First-principles data

RuNiGeSi (#11), under biaxial strain of +1.5% in the (010) plane; GGA-PBE; d_max from Ge to its first coordination shell 3.047 Å; strain along the (010) plane normal -1.601 %
Pd3NiGe4 (Pm), at 7.5 GPa; GGA-PBEsol; d_max from Ge to its first coordination shell 2.782 Å; relative change in volume ΔV/V0 -4.425 %
SnSi5Ge6 (#25), uniaxially strained by -0.75% along [010]; GGA-PBEsol; d_max from Ge to its first coordination shell 2.604 Å; strain averaged over the two transverse directions 0.157 %
Ge2SiN4 (P21/m), +0.8% biaxial strain in the (001) plane; LDA; d_max from Ge to its first coordination shell 1.850 Å; strain along the (001) plane normal -0.630 %
PtNi3Ge4 (#6), under biaxial strain of +1.5% in the (001) plane; GGA-PBE; d_max from Ge to its first coordination shell 2.915 Å; strain along the (001) plane normal -1.695 %
CoCuGeSi (#6), uniaxially strained by +1.6% along [010]; GGA-PBEsol; d_max from Ge to its first coordination shell 2.775 Å; strain averaged over the two transverse directions -0.627 %
GeSi2N4 (#6), under biaxial strain of -0.75% in the (010) plane; GGA-PBE; d_max from Ge to its first coordination shell 1.855 Å; strain along the (010) plane normal 0.317 %
Sn2GeSiO8 (#10), under biaxial strain of -1% in the (001) plane; GGA-PBEsol; d_max from Ge to its first coordination shell 1.916 Å; strain along the (001) plane normal 1.215 %
Ir2GeSi (#4), under biaxial strain of -0.75% in the (001) plane; GGA-PBE; d_max from Ge to its first coordination shell 3.044 Å; strain along the (001) plane normal 0.920 %
Pt8GeSi7 (Cm), +1% biaxial strain in the (010) plane; GGA-PBE; d_max from Ge to its first coordination shell 2.942 Å; strain along the (010) plane normal -1.106 %
SiGe (#51), under biaxial strain of -1% in the (100) plane; GGA-PBEsol; d_max from Ge to its first coordination shell 2.428 Å; strain along the (100) plane normal 0.512 %
GeSi5 (Imm2), at 4 GPa; GGA-PBEsol; d_max from Ge to its first coordination shell 2.367 Å; relative change in volume ΔV/V0 -3.996 %
PbGe5 (C2/m), +3% uniaxial strain along [100]; GGA-PBE; d_max from Ge to its first coordination shell 2.726 Å; strain averaged over the two transverse directions -0.761 %
Pt2GeSi (#31), uniaxially strained by +0.75% along [010]; GGA-PBEsol; d_max from Ge to its first coordination shell 2.957 Å; strain averaged over the two transverse directions -0.281 %
Y2GeO5 (#15), under biaxial strain of -1.6% in the (001) plane; GGA-PBE; d_max from Ge to its first coordination shell 1.772 Å; strain along the (001) plane normal 2.441 %
NbTi3Si2Ge2 (#47), uniaxially strained by -1.5% along [001]; GGA-PBE; d_max from Ge to its first coordination shell 2.967 Å; strain averaged over the two transverse directions 0.640 %
GeO2 (#56), under biaxial strain of +3% in the (001) plane; r²SCAN; d_max from Ge to its first coordination shell 1.760 Å; strain along the (001) plane normal -4.011 %
GeSiO4 (#20), uniaxially strained by -1% along [001]; GGA-PBEsol; d_max from Ge to its first coordination shell 1.761 Å; strain averaged over the two transverse directions 0.088 %
GeSiN2O (#4), under biaxial strain of +2.4% in the (001) plane; GGA-PBEsol; d_max from Ge to its first coordination shell 1.853 Å; strain along the (001) plane normal -1.273 %
Ge3Si3N8 (C2), +1% uniaxial strain along [100]; GGA-PBE; d_max from Ge to its first coordination shell 1.882 Å; strain averaged over the two transverse directions -0.242 %
CoNiGeSi (#4), under biaxial strain of -0.5% in the (100) plane; GGA-PBE; d_max from Ge to its first coordination shell 2.890 Å; strain along the (100) plane normal 0.509 %
HfGe2 (Cmcm); GGA-PBEsol; d_max from Ge to its first coordination shell 2.855 Å
Sc2GeHfO7 (#8), under biaxial strain of -1% in the (001) plane; r²SCAN; d_max from Ge to its first coordination shell 1.794 Å; strain along the (001) plane normal 0.944 %
SnSi3C2Ge2 (Pmm2), +1.5% uniaxial strain along [010]; GGA-PBEsol; d_max from Ge to its first coordination shell 2.439 Å; strain averaged over the two transverse directions -0.447 %
PtNi3Ge2Si2 (#6), uniaxially strained by -0.5% along [010]; GGA-PBEsol; d_max from Ge to its first coordination shell 2.882 Å; strain averaged over the two transverse directions 0.193 %
HfZrGe2O8 (#25), pressurized to 2 GPa; PBE+D3(BJ); d_max from Ge to its first coordination shell 1.930 Å; relative change in volume ΔV/V0 -1.332 %
Ru2PtNiGe4 (#6), under biaxial strain of -0.8% in the (001) plane; GGA-PBE; d_max from Ge to its first coordination shell 2.880 Å; strain along the (001) plane normal 0.812 %
SnGeSi2O8 (#5), under biaxial strain of +1.2% in the (001) plane; GGA-PBEsol; d_max from Ge to its first coordination shell 1.742 Å; strain along the (001) plane normal -0.269 %
Ge2Si (#74); r²SCAN; d_max from Ge to its first coordination shell 2.443 Å
MnP-type PtGe (#62), under biaxial strain of -2.4% in the (001) plane; GGA-PBEsol; d_max from Ge to its first coordination shell 2.664 Å; strain along the (001) plane normal 2.818 %
W2MoGeSi5 (#8), uniaxially strained by +1.5% along [001]; GGA-PBE; d_max from Ge to its first coordination shell 2.704 Å; strain averaged over the two transverse directions -0.293 %
Si8C7Ge (#6), uniaxially strained by +0.75% along [010]; GGA-PBEsol; d_max from Ge to its first coordination shell 2.240 Å; strain averaged over the two transverse directions -0.131 %